First-principles data

Zr2OsCu [P4/mmm], -1.6% uniaxial strain along [110]; PBEsol (remark: doubtful: the differences between the cells may be largely numerical noise or rounding); DOS near E_F (about ±0.2 eV): 0.798 states/eV per atom; mean magnitude of the group velocity on the Fermi surface: 3.285 10⁵ m/s